We ran rev-vdW-DF2 on CH3C(CH2)NH2 adsorbed on Ni/Si-terminated NiSi(010) (axes b < a < c) and found that its closest C(ads)–Si(surf) contact is 1.93 Å, its closest N(ads)–Ni(surf) contact is 2.05 Å, its length of the C–C bond in the adsorbed state is 1.53 Å and its d(C–N) in the adsorbate is 1.50 Å.